* complex of one oxygen vacancy and 2 hydrogen atoms near the a-Al₂O₃/a-InGaZnO₄ interface, 1.2 Å deep in a-Al₂O₃, measured from interface 1: HSE06 (remark: one site in one model; the passivant doesn't stay bonded at the defect) total spin magnetisation in charge state +4 0.00 μ_B
* one added water molecule (whole or as two hydroxyls) in amorphous In-Zn oxide (In:Zn = 1:1), sites beside voids, averaged: DD-PBE0 (remark: a learned potential made the glass; not checked against measurements, and a related check on crystals missed) energy of two hydroxyls relative to the intact molecule -0.67 eV
* amorphous Si₃N₄ surface with 4.3 NH₂ nm⁻² and 4.3 NH nm⁻², reaction N-H* + Ru(EtCp)2 → N-Ru(EtCp)* + EtCpH (Ru(EtCp)2 = bis(ethylcyclopentadienyl)ruthenium) at a full inhibitor layer of benzoic acid (bound by PhCOOH + NH2* → C7H5O2* + NH3; 4.3 per nm²), less one molecule per cell,, at a gas pressure of 10 Pa, in a 1.16 nm² simulation cell: transition-state theory on optB88-vdW//r²SCAN+rVV10 (remark: not checked against measurements; from a constrained structure, not a true saddle; its edge-sharing tetrahedra may be unusually reactive; one patch of a glass that a learned potential made; the slab has a lower form; with estimated vibrations) activation energy of the reaction from the adsorbed state, from the local Arrhenius slope at 250 °C 5.25 eV, log10[k(250 °C)/s⁻¹] for the adsorbed precursor state reacting -37.7, log10 of the reaction probability at 250 °C -46.9
* t-ZrO₂ (101) slab in vacuum (P42/nmc, 5 cation layers), 4 O replaced with 4 NH per face per 45 Å² surface unit cell, indices based on a 3.6 × 3.6 × 5.2 Å unit cell: r²SCAN+rVV10 (remark: not checked against measurements; sensitive to the arrangement of H) absolute value of the vacuum-level discontinuity across the film 0.01 eV, ionisation energy change ΔIE from the bare film (bulk band-edge reference, two-face average) -1.61 eV
* gas-phase negative ion formation via e⁻ + SiF₂ClBr → SiF₂Br + Cl⁻: CCSD(T)//ωB97X-D3(BJ) (remark: not checked against measurements) thermochemical threshold at 0 K 1.35 eV
* Al(C₂H₅)Cl₂* on Al-terminated Al₃Ti(110): RPBE//rev-vdW-DF2 (remark: the same calculation in rev-vdW-DF2 missed its lab check) ΔE_ads (negative for stable adsorption) -0.87 eV, formation energy relative to Al(s), CH₄(g), HCl(g) and H₂(g) -1.36 eV
* reactant complex (RC) of the protolysis GaF₃(g) + N₂H₄(g) → Ga(NH₂NH)F₂(g) + HF(g), calculated as a singlet: ωB97M-V//ωB97X-D3(BJ) (remark: not checked against measurements) H − H(separated reactants) at 298 K -160.9 kJ mol⁻¹
* gaseous CrMe2, name: dimethylchromium: ωB97M-V//ωB97X-D3(BJ) Cr 3d character of the excess-electron orbital in the relaxed anion 54 %, Cr 4s character of the excess-electron orbital in the relaxed anion 42 %, rms radius of the anion orbital holding the extra electron after geometry relaxation 1.7 Å
* interstitial O in amorphous In-Zn oxide (In:Zn = 1:3), at a site where it rests at charge 0 as a peroxide ion, with O bonded to Zn at 1.99 Å, In at 2.20 Å, In at 2.52 Å, and O bonded to Zn at 1.95 Å, In at 2.14 Å, Fermi level at the conduction band minimum, against ½O2: HISS (remark: a learned potential made the glass; not checked against measurements, and a related check on crystals missed; a single hole may be bound too weakly; one site in one model) energy required to form the defect in charge state -1 0.18 eV
* TiO₂ (anatase, 12 f.u.) with 2 of the Ti sites occupied by Gd and 1 of the O sites vacant, most stable of the configurations tested, unstressed P1 structure, axes as in ideal anatase with a ≤ b, single-domain constant-strain values at 0 K: LDA (remark: the same calculation in r2SCAN+rVV10 missed its lab check; the anatase cell is partly reconstructed) lowest principal static dielectric constant 22.5, intermediate principal static relative permittivity 24.5, largest principal zero-frequency dielectric constant 31.9
* gas-phase dissociative ionization e⁻ + RhCp(CO)(NMe3) → RhCp(NMe3)⁺ + CO + 2 e⁻: ωB97M-V//ωB97X-D3(BJ) (remark: not checked against measurements) thermochemical threshold at 0 K 7.51 eV
* unimolecular decomposition TeOF₄⁻ → O⁻ + TeF₄ in vacuum: ωB97M-V//ωB97X-D3(BJ) (remark: not checked against measurements; unsure, as CCSD(T) disagrees) dissociation energy at 0 K 3.97 eV